DFT results

When GaAl2As3 in No. 156 ((0001)-plane biaxial strain: +1.2%) is calculated with MGGAC, the electron effective mass is 0.35 m_e.
We ran vdW-DF2 on Na2SeS in P63mc (-0.8% biaxial strain in the (10-10) plane) and found that its electron effective mass is 0.38 m_e.